DFT results

At the anisotropic Eliashberg theory in r2SCAN level, NiPd$_{3}$Si$_{4}$ [P2$_{1}$/m] shows a T$_{c}$ (anisotropic Eliashberg, r2SCAN) of 0.2 K.
According to anisotropic Eliashberg theory in r2SCAN, ScMo$_{2}$ [P6$_{3}$/mmc] has a T$_{c}$ (anisotropic Eliashberg, r2SCAN) of 6.2 K.
According to anisotropic Eliashberg theory in r2SCAN, Ti$_{7}$N$_{6}$ [R$\bar{3}$] has a T$_{c}$ (anisotropic Eliashberg, r2SCAN) of 0.6 K.
At the anisotropic Eliashberg theory in r2SCAN level, Ba$_{6}$IrAu [C2] shows a T$_{c}$ (anisotropic Eliashberg, r2SCAN) of 0.0 K.